Formula & Space group & Theory & Remark & Magnetization M [Bohr magnetons per atom] \\
\hline
nickel ditelluride (NiTe2) & Pa-3 & r2SCAN & - & 0.00 \\
SrZn2Sb2 & P-3m1 & r2SCAN+rVV10 & - & 0.00 \\
SnCa3Br3 & Pm-3m & r2SCAN & the magnetic order is undecided & 0.04 \\
IrSm3O7 & P2_12_12_1 & r2SCAN & 4f moments left out & 0.00 \\
RhAsS & P2_13 & r2SCAN+rVV10 & - & 0.00 \\
ZnCu2Ge5P8 & C2 & r2SCAN+rVV10 & - & 0.00 \\
La2Ca2Li12Te3 & P4/nmm & PBEsol & - & 0.00 \\
perovskite potassium tantalum oxide & - & HSE06 & - & 0.00 \\
HfZrCu2 & P1 & r2SCAN & - & 0.00 \\
LaSr3Si8 & P-4m2 & r2SCAN & - & 0.00 \\
Nb3SnCuS6 & P6_3 & r2SCAN & - & 0.00 \\
Sc3FeO6 & Ia-3 & r2SCAN+U & - & 0.00 \\